Simulation summary

crystal	system	method	remark	E_FS relative to neutral DB + NH3(g) [eV]
interface between SiO2 and Si(110)	Si dangling bond (backed by three Si, a centre of the Pb family) near the interface, 0.9 Å into the Si from interface 1, total charge 0, reaction: Si• + NH3 → Si-NH2 + H	LC-ωPBE	one path at one site in one model; the bonds that change differ from those named; the released atom ends up bonded, not free; the products have a lower arrangement; not checked against measurements	0.61